Computed values

Formula, Symmetry, Case, Method, Remark, Result
MoP, P-6m2, Pt migration by the interstitial mechanism, optB86b-vdW on r²SCAN geometries, not checked against measurements, "Em in the (001) plane 1.87 eV; migration energy for three-dimensional diffusion 1.88 eV; formation energy of the highest transition state for Pt migration, referenced to bulk Pt 7.36 eV"
"amorphous multicomponent oxide with In, Ga and Zn cations in a mole ratio of 5:1:3", -, "O atom (bonded to 1 In, 1 Ga and 2 Zn; 2.88 Å from the defect) at interstitial H (charge -1; as H on metal; nearest metals In at 1.8 Å, In at 2.0 Å, Zn at 2.5 Å, Zn at 2.7 Å and In at 2.9 Å)", DFT (r2SCAN), such values missed their lab check; a learned potential made the glass; usually not the lowest form at this charge, ¹⁷O quadrupole coupling C_Q (eQV_zz/h) -1.51 MHz; quadrupole asymmetry parameter η 0.61
GaP, F-43m, "Si on P's site at the Ga core of the 30° Shockley partial, Burgers vector 1/6⟨112⟩, line along ⟨110⟩, glide plane (111), core structure: glide set, with its core atoms paired along the line, one defect per 15.4 Å of line", DFT (r2SCAN), not checked against measurements, "charge transition level ε(0/-1) in the bulk, relative to the VBM 0.08 eV"
F-terminated α-Al2O3(0001) (15.3 F/nm²), -, "ligand transfer F* + SiBr4 → Br* + SiFBr3, which hands Br to a top Al atom (originally bonded to 3 O and 3 F), 1.37 nm² surface cell", HSE06-D3(BJ)//r²SCAN+rVV10, not checked against measurements, "ΔE_ads before reaction (negative if bound) -0.55 eV; net reaction energy including product desorption, relative to the separated reactants, for the lowest-energy surface form found 0.76 eV"
"amorphous multicomponent oxide with In, Ga and Zn cations in a mole ratio of 1:3:2", -, "O atom (bonded to 1 In and 2 Ga; 2.98 Å from the defect) at an O vacancy with one H 3.9 Å away (charge -1; as H on metal; the missing O was bonded to 1 Ga and 3 Zn; the metals nearest to the vacant site are Ga at 1.6 Å, Zn at 1.6 Å, Ga at 2.0 Å, Ga at 3.2 Å and Ga at 3.3 Å)", HSE06 on r²SCAN geometries, "such values missed their lab check; a learned potential made the glass; it may ionize in a larger cell; metals trap two of the electrons, and in HSE06 such forms are almost never as stable as charge +1", ¹⁷O quadrupole coupling C_Q (eQV_zz/h) 5.28 MHz
4H-SiC slab with a bare (11-20) face, -, "Cl atom (bonded to Si of the surface) of reacted BCl3 (split into BCl2 (on C and Si) and Cl (on Si)), surface coverage 0.93 nm⁻²", r²SCAN+rVV10, other products may be lower, Cl–Si(surf) bond length 2.07 Å; height relative to the topmost heavy atom of the surface before adsorption 1.8 Å
the gas-phase addition MoO2Br2 + HCOOH → MoO(HCOO)(OH)Br2, -, -, transition-state theory with Eckart tunneling on ωB97M-V//ωB97X-D3(BJ), not checked against measurements; may be far slower at low pressure, log10 of the per-collision reaction probability at 100 °C in the high-pressure limit -8.5; log10 of the per-collision reaction probability at 200 °C in the high-pressure limit -8.0; log10 of the per-collision reaction probability at 300 °C in the high-pressure limit -7.6; log10 of the per-collision reaction probability at 400 °C in the high-pressure limit -7.3
chd adsorbed on Mo/Si-terminated tetragonal MoSi2(110), -, "chd: 1,3-cyclohexadiene", optB88-vdW//rev-vdW-DF2, the same calculation in rev-vdW-DF2 missed its lab check on binding energies, "harmonic ΔG_ads at 200 °C, 10 Pa -0.41 eV; harmonic ΔG_ads at 300 °C, 10 Pa -0.12 eV; harmonic ΔG_ads at 400 °C, 10 Pa 0.18 eV"
"hydroxylated wurtzite ZnO(0001), with 5.6 bridging OH per nm²", -, "ordered monolayer of the aminosilane C10H17NSi (O-H* + R-SiMe2(NMe2) → O-SiMe2R* + HNMe2, R = phenyl), grafting density 2.77 molecules/nm², 2 per simulation cell", rev-vdW-DF2, the polar slab has an unscreened field; includes a rearrangement of the surface, "average number of bonds between adsorbate and surface, Nb 1 per molecule; mean d(Si_mol–O_surf) 1.66 Å"
"hydroxylated α-cristobalite SiO2(101) (single silanols, 4.9 OH/nm²)", -, "surface O atom (bonded to Si, and to Al of the adsorbate; 0.4 Å below the adsorbate-free surface's top heavy atom; one of 2 alike) beside the adsorbed product of the step O-H* + O-AlCl2* → (O)2AlCl* + HCl (earlier: AlCl3 monomer binds at O-H and loses Cl as HCl), surface coverage 0.61 nm⁻²", r²SCAN+rVV10, the product may have lower forms, bond distance R(O–Si) 1.61 Å; oxygen–aluminum bond distance to the adsorbate 1.74 Å
hafnium oxide (HfO2), #29, "substitutional tantalum on the hafnium site (TaHf), charge -1, spin 1, about C1 symmetry, nucleus: O with 3 Hf at 2.03 to 2.14 Å, 3.54 Å from the atom with the most spin", r²SCAN on HSE06 geometries, the electron may be partly the host's own, CQ(¹⁷O) 1.54 MHz; spin density integrated over the atom's Voronoi cell 0.024 electrons
the reaction AlH3(N(CH3)3)* → AlH3* + N(CH3)3* on Rh(111) precovered with 1.9 acac per nm², -, "1.57 nm² cell, acac: acetylacetonate", rev-vdW-DF2, "this method missed its lab check on clean surfaces' barriers; the barrier may be too high, as the path starts above the reactants' lowest state; the clean surface was searched harder than the layer; only an estimate, as no saddle converged; the clean surface's cell may differ in width", "transition-state destabilisation relative to the clean surface, both energies referenced to the gas (positive = less stable) 1.04 eV"
bare Co(0001), -, "band of the S-C stretch of CH2 bonded to C and S (one mode per cell) at the reacting site after the step EtSH → SEt* + H* (EtSH dissociates at a bond to H), 0.8 nm² cell", r²SCAN+rVV10, the product may have lower forms, average length of the stretching bonds 1.850 Å; bond-parallel Cartesian force constant k∥ between the two bonded atoms 7.3 eV/Å²
rutile GeO2 (P42/mnm) with a 2.08% Mo fraction on the Ge sublattice (7.5×10²⁰ cm⁻³), -, "non-SOC calculation, ordered array of neutral impurities, host at its undoped r2SCAN lattice constants", TASK on r²SCAN geometries, not checked against measurements, "mean energy of the lowest minority-spin Mo d level in the conduction band above the valence band edge 4.29 eV; onset of the lowest minority-spin Mo d-derived states in the conduction band above the VBM 4.15 eV; E_top(lowest minority-spin Mo d, CB) − E_VBM 4.40 eV; fractional occupation of the lowest minority-spin Mo d level in the CB 0.0 %; Mo character of the lowest minority spin Mo d-derived conduction-band level 80 %"
reaction SiI3N(C(CH3)(NCH3))(CH3)* → SiI2N(C(CH3)(NCH3))(CH3)* + I* on Ni/Si-terminated NiSi(010) (axes b < a < c), -, -, harmonic transition-state theory on rev-vdW-DF2, "this method missed its lab check on barriers; a lower, chelated state may have been missed", log10(kf/s⁻¹) at 200 °C 11.0; log10(kf/s⁻¹) at 300 °C 11.4; log10(kf/s⁻¹) at 400 °C 11.7
H-terminated Ge(100)-(2×1) with one H per dimer atom, -, "reaction Ge-H* + Si2Cl6 → Ge-Si(SiCl3)Cl2* + HCl (ligand exchange on a hydrogen-ended surface; SiCl3 = trichlorosilyl), 1.28 nm² surface cell", transition-state theory on rev-vdW-DF2//r²SCAN+rVV10, not checked against measurements, "base-10 logarithm of the rate constant (s⁻¹) at 300 °C, with the adsorbed state as the initial state 0.7; base-10 logarithm of the rate constant (s⁻¹) at 400 °C, with the adsorbed state as the initial state 2.6"
gas-phase pre-insertion complex of TiBr4 and SiHCl leading to Ti(SiHBrCl)Br3, -, multiplicity: singlet, ωB97M-V//ωB97X-D3(BJ), not checked against measurements, relative enthalpy at 298 K (vs. separated reactants) -57.6 kJ mol⁻¹
β-Si3N4(0001) with 6.0 NH2/nm² and 6.0 NH/nm², -, "band of the antisymmetric C-H stretch of CH3 bonded to C (2 modes per cell) at the reacting site after the step N-H* + Si(nPr)(OMe)3 → N-Si(nPr)(OMe)2* + MeOH, cell area 1.5 nm²", r²SCAN+rVV10, such values missed their lab check in r2SCAN+rVV10; the product may have lower forms, intensity-weighted average harmonic wavenumber 3078 cm-1; ν_anh (Morse estimate) 2948 cm-1; harmonic band position after H → D exchange 2279 cm-1
reaction 1/2 [Cu(iPr-amd)]2(g) + 1/2 Al(C2H5)3(g) → Cu(s) + 1/2 Al(iPr-amd)(C2H5)2(g) + 1/2 HiPr-amd(g) + 1/2 C2H4(g), -, "HiPr-amd: N,N'-diisopropylacetamidine, iPr-amd: N,N'-diisopropylacetamidinate", r²SCAN+rVV10//rev-vdW-DF2, "this method missed its lab check, putting depositions too far uphill", "reaction energy (electronic) -1.06 eV; reaction free energy ΔG(T = 200 °C, pi = 1 bar for each gas) -1.48 eV; reaction free energy ΔG(T = 300 °C, pi = 1 bar for each gas) -1.57 eV; reaction free energy ΔG(T = 400 °C, pi = 1 bar for each gas) -1.65 eV"
gaseous ZrCl2Br, -, name: bromodichlorozirconium, binary-encounter-Bethe (BEB) theory on G0W0 levels//ωB97X-D3(BJ), not checked against measurements, total electron-impact ionization cross section at 10 eV 0.209 Å²; total electron-impact ionization cross section at 12 eV 0.572 Å²; total electron-impact ionization cross section at 15 eV 3.05 Å²; total electron-impact ionization cross section at 20 eV 7.07 Å²; total electron-impact ionization cross section at 30 eV 11.8 Å²; total electron-impact ionization cross section at 50 eV 15.2 Å²
an O vacancy near the interface of amorphous La2O3 on amorphous HfO2, -, "0.4 Å into the amorphous HfO2 from interface 2, at a site bonded to 3 Hf + 1 La, Fermi level at the VBM of amorphous La2O3, against O2 molecules", DFT (r2SCAN), one site in one model; not converged with the cell's size; not checked against measurements, defect formation energy in charge state +1 3.92 eV; defect formation energy in charge state -2 13.70 eV
"SiH3Cl on PtSi(011) (axes b < a < c), Si termination, precovered with 6.3 Cl per nm²", -, surface cell area 1.58 nm², rev-vdW-DF2, this method missed its lab check on clean surfaces, ΔE_ads (negative for stable adsorption) -0.26 eV; ΔΔE_ads vs. clean surface (positive = weaker binding) 0.06 eV
formation of CH3* and H* from CH4* on the Al/Co-terminated CoAl(110) slab with AlCl preadsorbed at a surface density of 4.4 nm⁻², -, surface cell area 0.91 nm², harmonic transition-state theory on r²SCAN+rVV10//rev-vdW-DF2, the same calculation in rev-vdW-DF2 missed its lab check on clean surfaces' barriers; the slab's lower magnetic state isn't used, "log10 of the reverse rate coefficient in s⁻¹ per surface site at 300 °C, for unit coverages of the reacting species 2.9; log10 of the reactive sticking probability at 300 °C, assuming no blocking by the layer -4.6"
amorphous In-Ga-O with In:Ga = 1:1, -, "Ga atom (bonded to 4 O; 1.98 Å from the defect) at an O vacancy (charge +2; the missing O was bonded to 3 Ga; nearest metals Ga at 2.0 Å, Ga at 2.2 Å, Ga at 2.3 Å, Ga at 3.2 Å and In at 3.5 Å)", DFT (r2SCAN), such values missed their lab check; a learned potential made the glass, nuclear quadrupole coupling constant C_Q of ⁷¹Ga 29.4 MHz; quadrupole asymmetry parameter η 0.65
Au on W's site in amorphous W36Si14N50, -, mean over sites, DFT (r2SCAN), a learned potential made the glass, net atomic charge of Au from Bader analysis -0.32 e; volume of the Bader basin of Au 19.6 Å^3; Au magmom 0 Bohr magnetons; distance between Au and the closest atom 2.27 Å
"polar orthorhombic Hf0.5Zr0.5O2 (Pca2₁) with N on 3.12% of anion sites, charge-compensated by vacancies on 1.56% of O sites", -, "(001)-oriented film at -2% epitaxial strain, biaxial, one Hf16Zr16O61N2 special quasirandom structure, uniform switching through the t-phase", r²SCAN+rVV10, -, mean distance moved by the anions relative to the cations 0.561 Å; average effective charge carried by an anion during switching -2.04 e
"amorphous multicomponent oxide with In, Ga and Zn cations in a mole ratio of 3:1:1", -, "In atom (bonded to 5 O; 3.88 Å from the defect) at an O vacancy (charge 0; the missing O was bonded to 2 In and 1 Ga; nearest metals In at 1.4 Å, Ga at 1.8 Å, In at 2.9 Å, In at 3.3 Å and Zn at 3.5 Å)", DFT (r2SCAN), "such values missed their lab check, which had only other elements; a learned potential made the glass; includes a lasting rearrangement of the glass", nuclear quadrupole interaction constant C_Q(¹¹⁵In) 306 MHz; quadrupole asymmetry parameter η 0.44
bare Al(111) substrate, -, "ordered monolayer of the alkyne C14H26 (R-C≡CH → RCC* + ½ H2, R = dodecyl), grafting density 4.84 molecules/nm², 1 per simulation cell", r²SCAN+rVV10 on rev-vdW-DF2 geometries, not checked against measurements, WF of the uncoated surface 4.21 eV
gaseous SiH2(NCO), -, name: dihydrido(isocyanato)silicon, binary-encounter-Bethe (BEB) theory on Hartree-Fock orbitals with an ωB97M-V threshold, this method missed its lab check, maximum total electron ionization cross section σ_max 7.76 Å²
outward diffusion of F at the Si-terminated Mo3Si(110) surface, -, "the most weakly bound atom of an adsorbed layer of 10.3 F atoms/nm² (7 per cell), with the others left on the surface, from its most stable site up to 2.15 Å deep to that on the surface", BEEF-vdW + harmonic transition-state theory on rescaled rev-vdW-DF2 geometries and vibrations, not checked against measurements; the saddle leads to a state with another adatom moved, log₁₀(k/s⁻¹) at 200 °C 11.0; log₁₀(k/s⁻¹) at 300 °C 11.3; log₁₀(k/s⁻¹) at 400 °C 11.6
the reaction HCOOH* → CHOH* + O* on Ir(211) precovered with 1.6 (MeCp) per nm², -, 1.82 nm² cell, RPBE//rev-vdW-DF2, any barrier to entering the layer is left out, transition-state energy relative to the gas-phase reactant 0.28 eV
amorphous In-Zn-O with In:Zn = 1:1, -, "Zn atom (bonded to 4 O; 3.82 Å from the defect) at interstitial H (charge +1; as a hydroxyl; nearest metals In at 2.4 Å, Zn at 2.4 Å, In at 2.7 Å, Zn at 2.7 Å and In at 2.7 Å)", DFT (r2SCAN), "not checked against measurements; a learned potential made the glass; without the cell's charged background, about 0.2 eV higher per unit of positive charge; with the core hole its sign may differ", initial-state Zn 1s core-level binding energy shift relative to the Zn average in the defect-free film -0.07 eV; initial-state ΔBE(Zn 1s) vs. the same atom without the defect 0.16 eV